{"compound": "ClIPb", "space_group": "#156", "system": "2D form, 3-layer slab", "method": "HSE", "calculated smallest direct gap [eV]": 3.489}
{"compound": "CoIrSi4 (cobalt iridium silicide)", "space_group": "#123", "method": "TPSS", "density of states within about 0.4 eV of the Fermi level [states/eV per atom]": 0.314}
{"compound": "Ga2SSi", "space_group": "#122", "system": "Sb_Si, 25% Sb substitution", "method": "r²SCAN", "lattice constant a [Å]": 5.598, "lattice constant c [Å]": 11.48, "mean distance from the doped site to its 4 nearest neighbours [Å]": 2.615, "change in volume per atom [%]": 4.437}
{"compound": "Rb2SnZn2Te4 (rubidium tin zinc telluride)", "space_group": "#12", "system": "(010) surface, 6.7 Å thin film", "method": "HISS+SOC", "electron affinity [eV]": 1.80}